Crystal  System  Theory  Remark  Breaking Si–Si bond length in the transition state [Å]  ν‡ (magnitude of the imaginary frequency, fixed slab) [cm⁻¹]  Bader charge on the adsorbate in the transition state (net) [e]  Zero-point energy correction to the forward activation energy [eV]
reaction Si2H6* → 2 SiH3* on Si-terminated CoSi2(111) precovered with 3.4 (EtCp) per nm²  1.49 nm² cell  rev-vdW-DF2  the layer has a lower arrangement that the search missed; DFT didn't follow the whole path  2.57  216  -0.07  0.02